| compound | symmetry | system | theory | remark | result |
|---|---|---|---|---|---|
| Ge | Fd-3m | ordered alloy with Sn on 1 of 8 Ge sites, neutral Ge7Sn cell of symmetry P-43m, in tension along [111], other stresses relaxed | DFT-PBEsol | not checked against measurements; earlier instabilities weren't tested | tensile σ<sub>ideal</sub> (first true-stress peak) 12.0 GPa; engineering tensile strain at peak stress 17.5 %; relative change in theoretical tensile strength σ<sub>th</sub> vs. the pure host -12.0 % |
| Mo | Im-3m | in tension along [110], other stresses relaxed | DFT-r2SCAN | this method missed its lab check; in r2SCAN an instability sets in before the peak | tensile σ<sub>ideal</sub> (first true-stress peak) 43.9 GPa; ideal strength normalized by Young's modulus 0.149 |
| MoSi<sub>2</sub> | I4/mmm | C11b crystal, stretched in the [101] direction, cell otherwise free to relax | RPBE | the same calculation in r2SCAN missed its lab check; in r2SCAN an instability sets in before the peak | tensile σ<sub>ideal</sub> (first true-stress peak) 33.1 GPa |
| Cu | Fm-3m | under a constant hydrostatic tension of 2 GPa, in tension along [111], other stresses relaxed, stress and strain counted from the hydrostatic state | DFT-r2SCAN | not checked against measurements; in r2SCAN an instability sets in before the peak | tensile σ<sub>ideal</sub> (first true-stress peak) 22.2 GPa; engineering tensile strain at peak stress 22.5 % |
| AlN | P6<sub>3</sub>mc | ordered substitutional alloy with Sc occupying 1/2 of the Al sites, wurtzite-type, uncharged AlScN<sub>2</sub> cell in space group P3m1 with full (0001) monolayers of Sc, [0001] tensile loading with all other stresses relaxed to zero | DFT-PBEsol | not checked against measurements; earlier instabilities weren't tested | tensile σ<sub>ideal</sub> (first true-stress peak) 29.9 GPa; engineering tensile strain at peak stress 21.2 %; relative change in theoretical tensile strength σ<sub>th</sub> vs. the pure host -27.3 % |
| AsGa | F-43m | ordered substitutional alloy with Y occupying 1/8 of the Ga sites, neutral Ga<sub>7</sub>YAs<sub>8</sub> supercell, space group F-43m, uniaxial tension along [111], all other stress components relaxed | DFT-r2SCAN | not checked against measurements; earlier instabilities weren't tested | tensile σ<sub>ideal</sub> (first true-stress peak) 8.37 GPa; engineering tensile strain at peak stress 12.5 %; relative change in theoretical tensile strength σ<sub>th</sub> vs. the pure host -36.4 % |
| NiSi | Pnma | MnP-type, b < a < c, uniaxial tension along [100], all other stress components relaxed | RPBE | the same calculation in r2SCAN missed its lab check; not well converged with the k-mesh, so an early peak may not be real | tensile σ<sub>ideal</sub> (first true-stress peak) 3.22 GPa |
| InP | F-43m | tensile axis ∥ [100], all other σ<sub>ij</sub> = 0 | RPBE | the same calculation in r2SCAN missed its lab check | tensile σ<sub>ideal</sub> (first true-stress peak) 16.2 GPa |
| W | Im-3m | tensile axis [111], superimposed isotropic tension held at 2 GPa, remaining stresses relaxed, with the hydrostatically expanded crystal as the stress and strain reference | DFT-PBEsol | not checked against measurements | tensile σ<sub>ideal</sub> (first true-stress peak) 40.4 GPa; engineering tensile strain at peak stress 25 % |
| IrO<sub>2</sub> | P4<sub>2</sub>/mnm | rutile-type structure, in tension along [100], other stresses relaxed | DFT-PBEsol | the same calculation in r2SCAN missed its lab check | tensile σ<sub>ideal</sub> (first true-stress peak) 51.2 GPa |
| AlNi | Pm-3m | tensile axis ∥ [211], all other σ<sub>ij</sub> = 0 | DFT-PBEsol | the same calculation in r2SCAN missed its lab check | tensile σ<sub>ideal</sub> (first true-stress peak) 16.3 GPa |
| Si | Fd-3m | ordered alloy with Ge on 1 of 2 Si sites, neutral SiGe cell of symmetry F-43m, in tension along [111], other stresses relaxed | DFT-PBEsol | not checked against measurements; earlier instabilities weren't tested | tensile σ<sub>ideal</sub> (first true-stress peak) 16.9 GPa; engineering tensile strain at peak stress 17.5 %; relative change in theoretical tensile strength σ<sub>th</sub> vs. the pure host -16.3 % |